{"compound": "Al3C2Hf6N", "space_group": "No. 12", "method": "rev-vdW-DF2", "N(E) within ~0.4 eV of E_F [states/eV per atom]": 0.317}
{"compound": "Cr3NPt", "space_group": "No. 221", "method": "r²SCAN+rVV10", "N(E) within ~0.4 eV of E_F [states/eV per atom]": 1.234}
{"compound": "Bi3La3LuSb3Y2", "space_group": "No. 8", "method": "DFT-HSE06", "N(E) within ~0.4 eV of E_F [states/eV per atom]": 0.105}
{"compound": "ZrTi5C6", "space_group": "P-3m1", "method": "DFT-HSE06", "N(E) within ~0.4 eV of E_F [states/eV per atom]": 0.105}
{"compound": "Hf2W3VC6", "space_group": "P3m1", "method": "DFT-HSE06", "N(E) within ~0.4 eV of E_F [states/eV per atom]": 0.289}
{"compound": "Zr8SeS3", "space_group": "Imm2", "method": "DFT-r2SCAN", "N(E) within ~0.4 eV of E_F [states/eV per atom]": 0.509, "maximum zone-centre vibrational frequency of the computational cell [cm^-1]": 321.2, "mixing energy relative to Zr2S and Zr2Se in the P63/mmc structure [meV per atom]": 6.287}
{"compound": "MgTa3B8", "space_group": "P6/mmm", "method": "DFT-r2SCAN", "N(E) within ~0.4 eV of E_F [states/eV per atom]": 0.227}
{"compound": "LuO4W", "space_group": "No. 13", "method": "DFT-r2SCAN", "N(E) within ~0.4 eV of E_F [states/eV per atom]": 0.383}
{"compound": "As4BaCr2Cu2Sr", "space_group": "No. 21", "method": "r²SCAN+rVV10", "N(E) within ~0.4 eV of E_F [states/eV per atom]": 0.380, "spin polarization near E_F [%]": 93.66, "maximum spin magnetic moment on a single atom [μ_B]": 3.202}
{"compound": "Mo6Nb4TiZr", "space_group": "No. 12", "method": "r²SCAN+SOC", "N(E) within ~0.4 eV of E_F [states/eV per atom]": 0.966}
{"compound": "α-Zr", "space_group": "P63/mmc", "method": "DFT-r2SCAN", "N(E) within ~0.4 eV of E_F [states/eV per atom]": 1.024, "direction-averaged ω_p [eV]": 4.056, "ħω_p,ab [eV]": 3.935, "unscreened plasma frequency along c [eV]": 4.288, "direction-averaged ρλ [10⁻¹⁶ Ω m²]": 14.69, "(ρλ)_ab [10⁻¹⁶ Ω m²]": 16.64}
{"compound": "Sn4Cd2SeTe5", "space_group": "P3m1", "system": "on the lattice of Sn4Ge2SeTe5", "method": "TASK", "N(E) within ~0.4 eV of E_F [states/eV per atom]": 0.105}
{"compound": "FeO2Se4VY2", "space_group": "No. 12", "method": "PBEsol+SOC", "N(E) within ~0.4 eV of E_F [states/eV per atom]": 0.720, "maximum spin magnetic moment on a single atom [μ_B]": 1.489, "maximum magnitude of the site-projected orbital moment [μ_B]": 0.108, "mixing energy relative to YVOSe2 and YFeOSe2 in the C2/m structure [meV per atom]": -42.05}
{"compound": "Ge4SiSn7", "space_group": "No. 156", "method": "PBEsol+D3(BJ)", "N(E) within ~0.4 eV of E_F [states/eV per atom]": 0.131}
{"compound": "Ti2Nb2Ru", "space_group": "R-3m", "method": "rev-vdW-DF2", "N(E) within ~0.4 eV of E_F [states/eV per atom]": 1.110}
{"compound": "AlB2-type scandium diboride", "space_group": "No. 191", "method": "vdW-DF2", "N(E) within ~0.4 eV of E_F [states/eV per atom]": 0.309, "direction-averaged ω_p [eV]": 5.211, "ħω_p,ab [eV]": 5.295, "unscreened plasma frequency along c [eV]": 5.038, "direction-averaged ρλ [10⁻¹⁶ Ω m²]": 10.74, "(ρλ)_ab [10⁻¹⁶ Ω m²]": 10.17}
{"compound": "CSi3", "space_group": "No. 156", "system": "3 GPa", "method": "DFT-r2SCAN", "N(E) within ~0.4 eV of E_F [states/eV per atom]": 0.171}
{"compound": "Ni2SrZn2", "space_group": "No. 69", "method": "DFT-PBEsol", "N(E) within ~0.4 eV of E_F [states/eV per atom]": 0.511, "maximum zone-centre vibrational frequency of the computational cell [cm^-1]": 235.4}
{"compound": "TaNbW2Mo8", "space_group": "P-1", "method": "DFT-PBEsol", "N(E) within ~0.4 eV of E_F [states/eV per atom]": 0.515}
{"compound": "B4PtRh3", "space_group": "No. 21", "method": "AM05", "N(E) within ~0.4 eV of E_F [states/eV per atom]": 0.625}
{"compound": "MoReS8Sn2", "space_group": "No. 156", "method": "DFT (LDA)", "N(E) within ~0.4 eV of E_F [states/eV per atom]": 0.238}
{"compound": "BGe2Mo6", "space_group": "No. 162", "method": "DFT-PBEsol", "N(E) within ~0.4 eV of E_F [states/eV per atom]": 0.768, "single-crystal elastic constant C11 [GPa]": 223.5, "single-crystal elastic constant C12 [GPa]": 110.7, "single-crystal elastic constant C13 [GPa]": 140.4, "single-crystal elastic constant C33 [GPa]": 268.7, "single-crystal elastic constant C44 [GPa]": 15.39}
{"compound": "GeIr2Si3", "space_group": "No. 6", "method": "DFT-PBEsol", "N(E) within ~0.4 eV of E_F [states/eV per atom]": 0.352, "G_VRH [GPa]": 79.92, "VRH Young's modulus [GPa]": 208.1, "maximum zone-centre vibrational frequency of the computational cell [cm^-1]": 454.6, "mixing energy relative to IrGe2 and IrSi2 in the Pnnm structure [meV per atom]": -2.781, "VRH Poisson's ratio": 0.302}
{"compound": "Si4Ta3Te4Zr", "space_group": "No. 107", "method": "GAM", "N(E) within ~0.4 eV of E_F [states/eV per atom]": 0.391}